Relaxed structures from a DFT study of Cu on Si's site at the 30° Shockley partial in Si (Fd-3m)

They can include metastable forms and reference structures, such as a clean host or a free molecule. Learned potentials proposed many of the starting structures, and made any amorphous part.

The defect in the dipole's cell (CuSi575, charge -1), relaxed in r2SCAN:
576
Lattice="20.5541 -18.8822 0.9265 19.5229 18.8822 -0.7957 0 0 15.3992" pbc="T T T"
Si 11.991 9.021 -0.311
Si 27.566 9.831 -0.27
Si 25.385 6.675 -0.172
Si 25.362 9.024 -0.184
Si 14.231 9.804 -0.201
Si 14.253 12.171 -0.186
Si 16.556 3.528 -0.08
Si 23.235 3.529 -0.062
Si 16.502 5.884 -0.148
Si 23.177 5.883 -0.12
Si 18.728 6.665 -0.119
Si 18.707 9.021 -0.139
Si 20.93 9.805 -0.135
Si 20.936 12.162 -0.11
Si 16.493 12.954 -0.124
Si 23.156 12.95 -0.136
Si 16.546 15.315 -0.06
Si 23.189 15.307 -0.073
Si 21.028 2.74 -0.038
Si 18.788 16.106 -0.03
Si 12.385 -0.411 0.142
Si 18.935 -0.398 0.087
Si 14.559 0.387 0.073
Si 21.144 0.386 0.071
Si 12.426 -2.778 0.265
Si 25.767 -2.751 0.272
Si 28.087 -6.672 0.416
Si 10.288 -6.032 0.43
Si 10.285 -3.724 0.433
Si 30.326 -5.863 0.529
Si 30.329 -3.483 0.48
Si 8.046 -6.72 0.551
Si 5.874 -2.771 0.665
Si 32.59 -2.724 0.82
Si 5.949 -0.391 0.841
Si 3.784 0.409 0.929
Si 39.502 -0.403 1.032
Si 37.293 0.395 1.061
Si 32.777 -0.371 1.22
Si 4.056 2.764 1.154
Si 6.326 3.528 1.24
Si 6.372 5.892 1.318
Si 33.092 3.598 1.405
Si 33.12 5.939 1.46
Si 8.623 6.642 1.522
Si 30.879 2.876 1.626
Si 28.693 6.733 1.608
Si 28.682 9.068 1.631
Si 10.877 9.827 1.591
Si 9.186 -0.622 1.715
Si 10.951 2.691 1.682
Si 13.137 5.874 1.685
Si 26.502 5.901 1.745
Si 15.357 9.024 1.736
Si 24.253 9.803 1.75
Si 13.177 3.512 1.766
Si 26.545 3.547 1.802
Si 19.846 5.878 1.815
Si 15.369 6.662 1.762
Si 22.063 6.663 1.806
Si 22.038 9.016 1.788
Si 17.588 9.808 1.781
Si 17.602 12.169 1.804
Si 24.252 12.151 1.772
Si 19.832 12.954 1.822
Si 17.688 2.741 1.869
Si 24.351 2.745 1.869
Si 19.905 3.523 1.877
Si 19.88 15.312 1.887
Si 22.105 16.108 1.873
Si 15.61 -0.401 2.046
Si 22.278 -0.401 2.002
Si 28.81 -0.384 2
Si 11.249 0.366 2.038
Si 17.819 0.389 2.012
Si 24.478 0.39 1.978
Si 17.931 -16.122 2.066
Si 20.164 -15.327 2.059
Si 20.224 -12.968 2.138
Si 20.185 -3.537 2.121
Si 15.732 -2.755 2.13
Si 22.403 -2.755 2.132
Si 15.809 -12.164 2.189
Si 22.457 -12.183 2.161
Si 15.816 -9.813 2.22
Si 22.48 -9.823 2.195
Si 18.032 -9.029 2.187
Si 24.714 -9.045 2.247
Si 18.016 -6.676 2.179
Si 24.708 -6.682 2.23
Si 13.572 -5.905 2.238
Si 20.234 -5.892 2.173
Si 13.532 -3.552 2.191
Si 26.906 -3.532 2.24
Si 11.386 -9.063 2.339
Si 26.94 -5.896 2.313
Si 9.169 -2.882 2.324
Si 29.129 -2.713 2.327
Si 30.872 0.617 2.258
Si 29.199 -9.858 2.409
Si 11.376 -6.725 2.365
Si 31.452 -6.676 2.48
Si 6.94 -5.95 2.494
Si 6.958 -3.613 2.54
Si 33.698 -5.91 2.658
Si 33.74 -3.544 2.724
Si 7.252 0.366 2.691
Si 36.006 -2.776 2.803
Si 2.698 -0.404 2.838
Si 0.502 0.399 2.878
Si 36.271 -0.418 3.003
Si 34.105 0.385 3.066
Si 7.473 2.706 3.148
Si 34.184 2.764 3.279
Si 32.023 6.716 3.409
Si 9.746 3.43 3.537
Si 29.79 3.719 3.531
Si 9.751 5.82 3.481
Si 29.782 6.03 3.537
Si 11.993 9.021 3.542
Si 11.988 6.641 3.584
Si 14.231 9.808 3.65
Si 27.578 9.824 3.581
Si 14.323 2.733 3.733
Si 27.653 2.772 3.728
Si 16.498 5.878 3.703
Si 23.184 5.883 3.731
Si 18.724 6.662 3.731
Si 25.393 6.679 3.678
Si 18.706 9.021 3.709
Si 25.366 9.029 3.665
Si 20.929 9.807 3.714
Si 14.252 12.177 3.669
Si 20.941 12.166 3.737
Si 16.494 12.952 3.733
Si 23.163 12.954 3.711
Si 21.033 2.741 3.814
Si 16.55 3.521 3.773
Si 23.24 3.528 3.792
Si 16.545 15.312 3.803
Si 23.209 15.312 3.771
Si 18.784 16.105 3.828
Si 18.969 -0.396 3.935
Si 21.174 0.388 3.926
Si 27.704 0.404 3.9
Si 21.258 -16.117 3.977
Si 16.868 -15.317 4.023
Si 23.504 -15.323 4.01
Si 19.065 -2.75 4.036
Si 12.234 -0.429 4.048
Si 25.534 -0.397 3.951
Si 14.451 0.384 3.954
Si 16.907 -12.96 4.096
Si 23.567 -12.964 4.089
Si 19.128 -12.175 4.074
Si 19.142 -9.817 4.109
Si 21.366 -9.035 4.117
Si 21.352 -6.677 4.107
Si 16.905 -5.892 4.105
Si 23.578 -5.899 4.14
Si 16.856 -3.539 4.056
Si 23.532 -3.542 4.081
Si 12.419 -2.774 4.122
Si 25.752 -2.747 4.128
Si 25.811 -12.19 4.159
Si 12.506 -9.834 4.235
Si 25.84 -9.822 4.186
Si 14.711 -9.03 4.156
Si 14.695 -6.68 4.152
Si 28.082 -9.044 4.306
Si 28.093 -6.664 4.263
Si 10.245 -5.911 4.287
Si 10.226 -3.551 4.296
Si 30.345 -3.454 4.309
Si 8.042 -6.715 4.403
Si 30.332 -5.844 4.363
Si 5.912 -2.787 4.505
Si 32.632 -2.735 4.647
Si 6.12 -0.426 4.626
Si 3.909 0.393 4.729
Si 30.938 0.618 4.716
Si 39.491 -0.407 4.931
Si 32.994 -0.399 4.978
Si 37.303 0.397 4.982
Si 4.071 2.756 4.993
Si 6.337 3.518 5.072
Si 33.131 3.616 5.233
Si 6.379 5.886 5.159
Si 33.135 5.953 5.31
Si 30.931 2.875 5.363
Si 8.627 6.643 5.366
Si 10.874 9.839 5.437
Si 10.923 2.678 5.546
Si 13.128 5.863 5.539
Si 28.696 6.735 5.499
Si 28.684 9.07 5.498
Si 13.161 3.496 5.621
Si 26.502 5.904 5.6
Si 15.363 6.654 5.611
Si 15.356 9.017 5.584
Si 22.036 9.017 5.636
Si 17.589 9.802 5.631
Si 24.25 9.803 5.599
Si 24.246 12.151 5.625
Si 29.011 -0.345 5.745
Si 17.692 2.742 5.718
Si 24.356 2.746 5.726
Si 19.907 3.525 5.727
Si 26.551 3.55 5.655
Si 19.848 5.88 5.664
Si 22.064 6.663 5.654
Si 17.608 12.161 5.653
Si 19.838 12.951 5.67
Si 19.889 15.31 5.734
Si 22.117 16.109 5.716
Si 17.845 0.391 5.842
Si 17.946 -16.116 5.933
Si 20.173 -15.318 5.92
Si 15.645 -0.401 5.856
Si 22.275 -0.399 5.884
Si 24.475 0.393 5.88
Si 20.23 -12.96 5.993
Si 15.822 -12.153 6.037
Si 22.46 -12.173 6.015
Si 22.486 -9.813 6.046
Si 18.038 -9.024 6.04
Si 18.018 -6.671 6.034
Si 20.236 -5.889 6.027
Si 13.539 -3.554 6.04
Si 20.187 -3.534 5.975
Si 15.738 -2.754 5.974
Si 22.405 -2.753 5.989
Si 11.093 0.347 5.987
Si 15.822 -9.805 6.072
Si 24.72 -9.033 6.099
Si 24.72 -6.669 6.08
Si 13.578 -5.907 6.082
Si 26.93 -3.508 6.084
Si 11.388 -9.064 6.165
Si 11.38 -6.727 6.166
Si 26.955 -5.877 6.159
Si 29.165 -2.685 6.161
Si 29.2 -9.856 6.257
Si 31.445 -6.659 6.329
Si 6.931 -5.948 6.348
Si 9.142 -2.87 6.301
Si 6.939 -3.613 6.418
Si 33.693 -5.903 6.513
Si 33.734 -3.535 6.588
Si 2.77 -0.404 6.644
Si 7.084 0.394 6.643
Si 35.996 -2.767 6.662
Si 0.578 0.399 6.703
Si 36.176 -0.402 6.894
Si 9.138 -0.618 6.955
Si 33.984 0.426 6.972
Si 7.442 2.723 7.017
Si 34.159 2.789 7.143
Si 9.743 5.826 7.333
Si 32.031 6.723 7.261
Si 9.729 3.438 7.392
Si 29.86 3.569 7.369
Si 29.828 5.925 7.376
Si 11.982 6.645 7.433
Si 11.99 9.024 7.387
Si 27.563 9.84 7.425
Si 25.386 6.676 7.528
Si 25.361 9.025 7.513
Si 14.233 9.801 7.495
Si 14.257 12.166 7.511
Si 14.335 2.733 7.58
Si 27.677 2.777 7.574
Si 16.555 3.529 7.622
Si 23.239 3.527 7.644
Si 16.502 5.885 7.553
Si 23.178 5.882 7.582
Si 18.727 6.665 7.581
Si 18.706 9.022 7.562
Si 20.929 9.807 7.566
Si 20.936 12.164 7.591
Si 16.497 12.949 7.577
Si 23.155 12.952 7.564
Si 16.554 15.308 7.647
Si 23.188 15.308 7.628
Si 27.919 0.436 7.715
Si 21.031 2.74 7.666
Si 18.796 16.105 7.673
Si 21.277 -16.115 7.828
Si 12.383 -0.411 7.841
Si 18.944 -0.396 7.801
Si 25.696 -0.384 7.78
Si 14.557 0.387 7.773
Si 21.157 0.387 7.795
Si 16.859 -15.316 7.881
Si 23.519 -15.323 7.854
Si 23.575 -12.964 7.935
Si 19.128 -12.172 7.928
Si 16.851 -3.534 7.909
Si 23.554 -3.528 7.93
Si 19.062 -2.749 7.89
Si 16.907 -12.957 7.95
Si 25.818 -12.194 8.005
Si 19.147 -9.813 7.96
Si 25.844 -9.824 8.034
Si 14.709 -9.029 8.008
Si 21.371 -9.029 7.969
Si 14.687 -6.679 8.005
Si 21.363 -6.67 7.957
Si 16.899 -5.888 7.957
Si 23.591 -5.887 7.99
Si 12.425 -2.778 7.964
Si 25.784 -2.739 7.979
Si 12.494 -9.814 8.086
Si 28.093 -6.659 8.114
Si 10.288 -6.031 8.129
Si 10.284 -3.723 8.131
Si 28.083 -9.041 8.154
Si 8.044 -6.714 8.246
Si 30.327 -5.832 8.217
Si 30.336 -3.437 8.168
Si 5.872 -2.769 8.366
Si 32.611 -2.718 8.509
Si 5.945 -0.389 8.542
Si 3.778 0.41 8.631
Si 39.547 -0.408 8.749
Si 37.357 0.395 8.795
Si 32.886 -0.376 8.892
Si 4.055 2.764 8.855
Si 6.325 3.528 8.94
Si 6.371 5.892 9.018
Si 33.12 3.621 9.113
Si 33.138 5.956 9.166
Si 8.622 6.643 9.22
Si 30.915 2.901 9.332
Si 28.696 6.743 9.294
Si 28.682 9.074 9.318
Si 10.873 9.837 9.285
Si 9.182 -0.622 9.412
Si 10.949 2.692 9.38
Si 13.136 5.875 9.384
Si 26.51 5.904 9.439
Si 15.355 9.026 9.437
Si 24.253 9.803 9.449
Si 13.175 3.513 9.465
Si 26.562 3.551 9.504
Si 19.847 5.88 9.515
Si 15.367 6.664 9.461
Si 22.064 6.664 9.505
Si 22.038 9.017 9.487
Si 17.588 9.808 9.483
Si 17.602 12.167 9.508
Si 24.251 12.151 9.471
Si 19.832 12.953 9.524
Si 17.688 2.742 9.569
Si 24.371 2.745 9.568
Si 19.906 3.525 9.577
Si 19.88 15.31 9.593
Si 22.106 16.107 9.577
Si 15.607 -0.4 9.746
Si 22.337 -0.392 9.715
Si 28.972 -0.332 9.737
Si 11.245 0.366 9.737
Si 17.815 0.39 9.714
Si 24.564 0.395 9.707
Si 17.948 -16.118 9.784
Si 20.175 -15.321 9.768
Si 20.232 -12.963 9.843
Si 20.198 -3.529 9.822
Si 15.732 -2.753 9.831
Si 22.419 -2.746 9.836
Si 22.463 -12.177 9.863
Si 15.823 -12.15 9.892
Si 15.825 -9.802 9.922
Si 22.487 -9.816 9.896
Si 18.041 -9.02 9.888
Si 24.721 -9.036 9.948
Si 18.024 -6.667 9.879
Si 24.72 -6.67 9.93
Si 13.573 -5.903 9.939
Si 20.243 -5.884 9.874
Si 13.532 -3.55 9.891
Si 26.939 -3.511 9.942
Si 11.387 -9.059 10.039
Si 26.953 -5.881 10.013
Si 9.168 -2.881 10.023
Si 29.167 -2.682 10.046
Si 31.064 0.661 9.965
Si 29.198 -9.857 10.107
Si 11.376 -6.722 10.064
Si 31.445 -6.662 10.176
Si 6.94 -5.951 10.194
Si 6.958 -3.614 10.24
Si 33.698 -5.917 10.35
Si 33.741 -3.558 10.417
Si 7.25 0.366 10.391
Si 36.006 -2.778 10.503
Si 2.706 -0.405 10.551
Si 0.513 0.396 10.6
Si 36.291 -0.425 10.714
Si 34.118 0.351 10.784
Si 7.473 2.706 10.848
Si 34.161 2.738 10.995
Si 32.024 6.727 11.109
Si 9.745 3.43 11.236
Si 29.804 3.756 11.233
Si 9.75 5.821 11.179
Si 29.782 6.054 11.221
Si 11.99 9.024 11.238
Si 11.987 6.644 11.282
Si 27.581 9.818 11.279
Si 14.322 2.734 11.432
Si 27.68 2.796 11.427
Si 16.497 5.881 11.403
Si 23.188 5.883 11.427
Si 18.723 6.663 11.431
Si 25.397 6.678 11.374
Si 18.705 9.021 11.41
Si 25.368 9.028 11.363
Si 14.228 9.811 11.35
Si 20.93 9.807 11.414
Si 14.246 12.18 11.371
Si 20.942 12.165 11.438
Si 16.488 12.952 11.435
Si 23.164 12.952 11.412
Si 21.039 2.742 11.511
Si 16.548 3.523 11.472
Si 23.247 3.528 11.487
Si 16.536 15.312 11.506
Si 23.211 15.31 11.473
Si 18.777 16.104 11.53
Si 18.975 -0.394 11.628
Si 21.183 0.389 11.615
Si 21.262 -16.118 11.685
Si 16.847 -15.326 11.731
Si 23.506 -15.324 11.714
Si 19.068 -2.748 11.734
Si 12.231 -0.429 11.747
Si 25.686 -0.374 11.679
Si 14.446 0.385 11.652
Si 27.911 0.451 11.683
Si 16.904 -12.967 11.8
Si 23.567 -12.966 11.791
Si 19.125 -12.176 11.777
Si 19.143 -9.816 11.81
Si 21.369 -9.03 11.818
Si 21.362 -6.67 11.807
Si 16.908 -5.889 11.804
Si 23.59 -5.887 11.841
Si 16.858 -3.537 11.755
Si 23.558 -3.525 11.781
Si 12.418 -2.774 11.821
Si 25.789 -2.734 11.835
Si 25.81 -12.192 11.86
Si 12.51 -9.827 11.934
Si 25.839 -9.826 11.886
Si 14.714 -9.024 11.856
Si 14.697 -6.676 11.852
Si 28.078 -9.05 12.006
Si 28.088 -6.674 11.964
Si 10.245 -5.911 11.987
Si 10.225 -3.551 11.995
Si 30.338 -3.475 12.034
Si 8.044 -6.72 12.101
Si 30.319 -5.855 12.069
Si 5.914 -2.79 12.208
Si 32.619 -2.775 12.333
Si 6.125 -0.428 12.33
Cu 30.733 0.603 12.302
Si 3.916 0.391 12.436
Si 32.75 -0.432 12.531
Si 39.476 -0.41 12.646
Si 37.28 0.389 12.699
Si 4.074 2.754 12.695
Si 6.339 3.517 12.774
Si 33.026 3.566 12.922
Si 6.379 5.884 12.859
Si 30.815 2.775 13.05
Si 33.109 5.913 13.004
Si 8.627 6.64 13.066
Si 10.872 9.832 13.137
Si 10.923 2.679 13.246
Si 13.127 5.865 13.237
Si 28.699 6.73 13.198
Si 28.685 9.064 13.199
Si 13.161 3.498 13.319
Si 26.503 5.906 13.299
Si 15.362 6.657 13.311
Si 22.065 6.663 13.35
Si 15.354 9.02 13.284
Si 22.038 9.016 13.335
Si 17.588 9.802 13.332
Si 24.252 9.8 13.298
Si 24.248 12.148 13.325
Si 17.692 2.743 13.414
Si 24.36 2.748 13.422
Si 19.908 3.526 13.422
Si 26.553 3.555 13.351
Si 19.849 5.88 13.361
Si 17.606 12.162 13.353
Si 19.836 12.951 13.37
Si 19.887 15.309 13.434
Si 22.116 16.107 13.416
Si 17.84 0.391 13.532
Si 17.932 -16.123 13.635
Si 20.162 -15.323 13.623
Si 15.642 -0.401 13.55
Si 22.285 -0.399 13.564
Si 29.165 -0.352 13.638
Si 24.491 0.393 13.551
Si 20.224 -12.966 13.695
Si 15.797 -12.171 13.734
Si 22.454 -12.178 13.715
Si 22.481 -9.819 13.746
Si 18.03 -9.031 13.738
Si 18.016 -6.676 13.732
Si 20.235 -5.891 13.725
Si 13.538 -3.555 13.739
Si 20.188 -3.536 13.671
Si 15.737 -2.754 13.671
Si 22.408 -2.753 13.683
Si 11.094 0.348 13.688
Si 15.813 -9.817 13.77
Si 24.715 -9.04 13.798
Si 24.716 -6.677 13.781
Si 13.578 -5.907 13.781
Si 26.938 -3.525 13.791
Si 11.387 -9.064 13.865
Si 11.379 -6.728 13.866
Si 26.949 -5.89 13.861
Si 29.171 -2.706 13.907
Si 29.198 -9.861 13.957
Si 31.439 -6.671 14.03
Si 6.934 -5.955 14.049
Si 9.144 -2.871 14.002
Si 6.941 -3.618 14.119
Si 33.682 -5.904 14.217
Si 33.717 -3.535 14.289
Si 2.768 -0.406 14.348
Si 7.09 0.394 14.344
Si 35.972 -2.764 14.358
Si 0.573 0.395 14.406
Si 36.041 -0.39 14.563
Si 33.778 0.408 14.599
Si 9.142 -0.619 14.658
Si 7.445 2.723 14.718
Si 34.096 2.759 14.819
Si 29.836 3.567 15.048
Si 9.744 5.825 15.034
Si 32.018 6.711 14.953
Si 9.731 3.438 15.093
Si 29.814 5.917 15.089
Si 11.984 6.643 15.134
Si 14.336 2.734 15.278
Si 27.657 2.769 15.278
Si 27.831 0.414 15.4
Si 21.275 -16.118 15.525
Si 25.629 -0.398 15.477
Si 16.812 -15.336 15.569
Si 23.517 -15.326 15.553
Si 16.885 -12.975 15.644
Si 23.572 -12.967 15.634
Si 19.111 -12.184 15.625
Si 16.849 -3.537 15.606
Si 23.541 -3.539 15.627
Si 19.059 -2.751 15.584
Si 25.816 -12.198 15.704
Si 19.137 -9.824 15.658
Si 25.84 -9.83 15.733
Si 14.703 -9.035 15.706
Si 21.362 -9.038 15.667
Si 14.684 -6.684 15.703
Si 21.355 -6.679 15.656
Si 16.896 -5.892 15.655
Si 23.581 -5.898 15.688
Si 12.49 -9.823 15.784
Si 28.079 -9.05 15.855
